GGA-PBEsol predicts that the tetragonal Nb4VGa3 (101) surface (I4/mcm) (11.1 Å film) has a WF of 4.1 eV.
DD-RSH-CAM predicts that a neutral V_{Sb} center (3-fold site) in monoclinic Sb3O4Cl (P2/c) (32-atom cell) has a theoretical E_LUMO − E_HOMO of 2.049 eV, a net magnetic moment of the simulation cell (spin only) of 1 μ_B and a maximum atom-resolved spin moment of 0.154 μ_B.
r2SCAN meta-GGA gives a Zr_{Lu} center in tetragonal Lu2MnSe4 (I4_1/amd) (1 in 8) (remark: doubtful: the moment doesn't fit the electron count, so bands are partly filled on this k-mesh) a theoretical largest energy gap near the Fermi level of 0.548 eV and a theoretical E_LUMO − E_HOMO of 0.000 eV.
HSE06 hybrid DFT gives the tetragonal Nb8Mn (100) surface (I4/mmm) (14.5 Å film) (remark: doubtful: it includes the strain energy of another functional's geometry) a surface energy of 2.5 J/m^2.
GGA-PBEsol predicts that the orthorhombic Ce2Ru2Al (010) surface (Cmce) (9.9 Å film) has a WF of 2.6 eV.
PET-OMAD-S (machine-learned potential) predicts that tetragonal Ir3Zn (I4/mmm) has a mean atomic volume of 14 Å³ per atom.
PBEsol+DMFT gives the (110) surface of Mg2ScPd (F-43m) (4.7 Å film) a largest long-lived d-shell local moment in the paramagnetic state of 0.000 μ_B, a highest instantaneous on-site magnetic moment of the d electrons of 0.610 μ_B and a quasiparticle mass renormalisation of 1.001.
HSE06 hybrid DFT gives a S_{C} center in tetragonal Si5C (P-4m2) (1 in 8) a density of states within about 0.4 eV of the Fermi energy of 0.106 states/eV per atom.
HSE06 hybrid DFT predicts that the (11-20) surface of Ni2Ga2Al (P-3m1) (8.0 Å film) (remark: doubtful: it includes the strain energy of another functional's geometry) has a surface energy of 1.6 J/m^2.
GGA-PBEsol gives the tetragonal Ti4RuFe3 (110) surface (P4/mmm) (10.4 Å film) a density of states within about 0.2 eV of the Fermi energy of 0.766 states/eV per atom.
r2SCAN meta-GGA gives tetragonal IrPb4 (P4/nbm) a R(589 nm) of 62.65 %, an index of refraction at 589 nm of 2.954, an imaginary refractive index (589 nm) of 4.000, an index of refraction at 193 nm of 0.777 and an imaginary refractive index (193 nm) of 2.107.
HSEsol+SOC predicts that the (100) surface of Cu2GeSSe2 (Cmc21) (11.5 Å film) has a theoretical bandgap of 1.4 eV.